Computed values

ordered ZnS0.25Te0.75 (space group R3m) by GAM (remark: doubtful: it includes the strain energy of another functional's geometry) => formation energy from the elements -0.33 eV per atom
RbKAuSb (space group P21/m) by r²SCAN => density ρ 5.134 g/cm3, average nearest-neighbor distance ⟨dNN⟩ 3.128 Å, lattice constant a 6.394 Å, b lattice parameter 6.730 Å, cell parameter along the c axis 7.002 Å, conventional unit cell angle β 107.9 degrees